First-principles data

Y4NiZn3 (space group P4/mmm) by r2SCAN => G-modulus 35.5 GPa, tensile modulus 91.1 GPa, Poisson ratio 0.28, D_calc 5.84 g/cm³, bulk modulus 69.9 GPa, universal elastic anisotropy index 0.14
Co3(N2H4)2(N3)6 (space group P2_1/c) by r2SCAN => net magnetization 0.27 Bohr magnetons per atom
LaScPt2Si2 (space group P-3m1) by r2SCAN => absolute value of the nuclear quadrupole coupling constant of scandium 12.3 MHz, highest pure quadrupole resonance frequency of scandium 2.64 MHz, V_zz at the Si nucleus 3.63 ×10²¹ V/m², Si quadrupolar asymmetry parameter η_Q 0.00
ordered NiSb0.75As0.25 (space group P-6m2) by r2SCAN => calculated band-gap energy (incl. SOC) 0.00 eV
Cu2IrO6 (space group Pnnm) by r2SCAN => net magnetization 0.00 Bohr magnetons per atom
Ta4MnFe3 (space group P4/mmm) by r2SCAN => spontaneous magnetization 0.29 T, spin polarisation P(E_F) 59 %
La4IrAsS2 (space group P2/m) by r2SCAN+rVV10 => V_zz at the As nucleus -3.32 ×10²¹ V/m², As quadrupolar asymmetry parameter η_Q 0.93, absolute value of the nuclear quadrupole coupling constant of arsenic 24.9 MHz, highest pure quadrupole resonance frequency of arsenic 14.1 MHz
CaCoZnP (space group P4/nmm) by HSE06 => calculated E_gap 0.00 eV
Na6PdF12 (space group P-1) by r2SCAN shifted to the HSE06 gap => calculated onset–gap separation (E_onset − E_gap) 0.01 eV, lowest photon energy with direct absorption coefficient α_dir ≥ 10 μm⁻¹ 2.31 eV, α at 589 nm (direct transitions only) 0.00 per μm, ideal solar conversion efficiency of a 0.5 micron thick PV cell without phonon-assisted absorption 17.6 %
C3H6Cl4CuN2O (space group P2_1/c) by r2SCAN+rVV10 => average QTAIM atomic volume of Cu 10.6 Å^3, average QTAIM atomic volume of C 9.1 Å^3, average QTAIM atomic volume of O 15.8 Å^3, average QTAIM atomic volume of N 13.1 Å^3, average QTAIM atomic volume of H 3.3 Å^3, average QTAIM atomic volume of Cl 29.5 Å^3
IrCu2 (space group C2/m) by r2SCAN => unscreened free-electron (Drude) plasma energy 4.97 eV, lowest bare plasma energy over all polarisations 3.48 eV, plasmonic quality factor −ε_1/ε_2 at 633 nm 0.16, fraction of incident sunlight absorbed by an opaque specimen 34 %, light transmittance τ_v of a 10 nm layer 17 %, hyperbolic bandwidth 0.00 eV
K3AgNp2Se6 (space group C2/m) by r2SCAN+rVV10 => maximum spin moment within an atomic sphere 3.06 μ_B
La2Zn3Ga5 (space group P-4m2) by r2SCAN => La 5d partial density of states at the Fermi level per eV per La atom 0.44, La 4f partial density of states at the Fermi level per eV per La atom 0.11, Zn 3d partial density of states at the Fermi level per eV per Zn atom 0.010, Ga 4s partial density of states at the Fermi level per eV per Ga atom 0.048, Ga 4p partial density of states at the Fermi level per eV per Ga atom 0.19
InCrO4F (space group C2/m) by r2SCAN shifted to the HSE06 gap => refractive index along a* (λ = 589 nm) 1.96, n_c(589 nm) 1.99, refractive index along the b axis at 589 nm 2.03
NaZrS2 (space group R-3m) by r2SCAN => volume-normalised absorption cross-section of a small spherical particle in water over 400–700 nm 5.9 μm²/μm³, volume-normalised absorption cross-section of a small spherical particle in water over 700–1350 nm 25 μm²/μm³
Sc6Ge2As3Te (space group C2/m) by r2SCAN => ρ × λ (worst axis) 45.9 ×10⁻¹⁶ Ω m²
Sc2Ir12Si7 (space group P-6) by r2SCAN => density of states at the Fermi level with spin-orbit coupling 0.26 per eV per atom, cohesive energy per atom with spin-orbit coupling (SOC) 6.41 eV/atom
Ag4AuZn8 (space group Pmm2) by r2SCAN => absorptive part of the interband relative permittivity at 0.5 eV 128, absorptive part of the interband relative permittivity at 0.75 eV 66, absorptive part of the interband relative permittivity at 1 eV 45, absorptive part of the interband relative permittivity at 1.25 eV 34, absorptive part of the interband relative permittivity at 1.5 eV 31, absorptive part of the interband relative permittivity at 2 eV 26
YPd5Au2 (space group I4/mmm) by r2SCAN => Pd–Au nearest-neighbor distance 2.82 angstrom, minimum Pd–Pd interatomic distance 2.88 angstrom, Y–Pd nearest-neighbor distance 2.88 angstrom
In2GaF5 (space group C2/c) by r2SCAN+rVV10 => G-modulus 7.5 GPa, tensile modulus 20.1 GPa, Poisson ratio 0.34, D_calc 4.93 g/cm³, bulk modulus 19.9 GPa, universal elastic anisotropy index 5.8
K2NaCu2Cl6 (space group C2/m) by r2SCAN+U+rVV10 => spin polarisation of the current -100 %
Cr3Ni12Zn (space group P4/mmm) by r2SCAN => V_zz at the Zn nucleus 0.33 ×10²¹ V/m², Zn quadrupolar asymmetry parameter η_Q 0.00, absolute value of the nuclear quadrupole coupling constant of zinc 0.970 MHz, highest pure quadrupole resonance frequency of zinc 0.291 MHz
Na3LaNd2Te6 (space group C2/m) by r2SCAN+rVV10 => effective hole mass along the ab-plane normal 0.67 m₀, hole effective mass along a 1.0 m₀, m_h* along b 1.0 m₀
Ca2Pd4ZnSi3 (space group P-4m2) by r2SCAN => Ca 3d partial density of states at the Fermi level per eV per Ca atom 0.41, Pd 4d partial density of states at the Fermi level per eV per Pd atom 0.26, Zn 3d partial density of states at the Fermi level per eV per Zn atom 0.011, Si 3p partial density of states at the Fermi level per eV per Si atom 0.64